LAK on r2SCAN geometries run on low-density non-crystalline InGaZnO4 (mass density 5.53 g/cm³), Ga atom (bonded to 4 O; 4.00 Å from the defect) at an O vacancy (charge 0; the missing O was bonded to 1 In, 1 Ga and 2 Zn; nearest metals In at 1.9 Å, Zn at 2.0 Å, Zn at 2.2 Å, Ga at 2.3 Å and Zn at 3.6 Å) (remark: such values missed their lab check; a learned potential made the glass) finished: ⁷¹Ga quadrupolar coupling constant C_Q = 14.7 MHz
r2SCAN+rVV10 run on polar orthorhombic (Pca21) HfO2 with Y on 12.5% of the cation sites and F on 6.25% of the anion sites, stress-free, one quasi-random Hf28Y4O60F4 cell finished: mean Z* of Y = 3.97 e, mean Z* of Hf = 5.13 e, mean Z* of O = -2.56 e, mean Z* of F = -1.54 e
r2SCAN run on Ru (ruthenium) in P6_3/mmc, in tension along [2-1-10], other stresses relaxed finished: bond length d of the most stretched Ru–Ru pair at a tensile strain of 0% = 2.704 Å, bond length d of the most stretched Ru–Ru pair at a tensile strain of 1% = 2.731 Å, bond length d of the most stretched Ru–Ru pair at a tensile strain of 2.5% = 2.772 Å, bond length d of the most stretched Ru–Ru pair at a tensile strain of 5% = 2.839 Å, bond length d of the most stretched Ru–Ru pair at a tensile strain of 7.5% = 2.907 Å, bond length d of the most stretched Ru–Ru pair at a tensile strain of 10% = 2.975 Å
r2SCAN on r2SCAN+rVV10 geometries run on α-cristobalite SiO2(101) with 2.4 OSiMe3 and 2.4 OH per nm², In atom (bonded to 3 C, and to O of the surface) of intact adsorbed InMe3, coverage 0.61 per nm² (remark: one of several forms of this termination) finished: Q_Bader of In (ground state) = 1.25 e, final-state Bader charge of In, including the core-hole charge = 1.62 e, adsorbate's uptake of Bader electrons in response to core ionisation (overstates the charge transfer) = 0.13
PBEsol run on polar orthorhombic (Pca21) ZrO2 with Sr on 3.12% of the cation sites and Mo on 3.12% of the cation sites, stress-free, one quasi-random Zr30SrMoO64 cell (remark: not checked against measurements) finished: mean electronic dielectric constant = 5.61
harmonic transition-state theory on r2SCAN+rVV10//rev-vdW-DF2 run on detachment of one carbon atom from a C4* star to form CCC* and C* on Al3Ti(110) with Al termination, star-C4: three bare carbon atoms around a fourth (remark: the same calculation in rev-vdW-DF2 missed its lab check on barriers) finished: base-10 logarithm of the forward reaction rate constant in s⁻¹ at 200 °C = 4.9, base-10 logarithm of the forward reaction rate constant in s⁻¹ at 300 °C = 6.4, base-10 logarithm of the forward reaction rate constant in s⁻¹ at 400 °C = 7.5, log10 of the site-normalized backward rate constant in s⁻¹ at unit coverages, 300 °C = -5.2
r2SCAN run on interstitial C in a bcc W Σ27 (1 -4 1)/(-11 -4 5) asymmetric GB with 35.4° misorientation, site ranked 11 of 77 from the most stable by a learned potential, 0.78 solute atoms per nm² (remark: not checked against measurements) finished: segregation energy, E_seg = E(segregated) − E(most stable site in bulk W) = -2.40 eV
r2SCAN with HSE06 band edges run on wurtzite gallium nitride in P6_3mc, Si interstitial (remark: a lower state may be missing; an unsure finite-size correction; the host's gap may be too narrow) finished: trap level E_t − E_v (2+/4+) = 1.49 eV, trap depth E_c − E_t (2+/4+) = 1.73 eV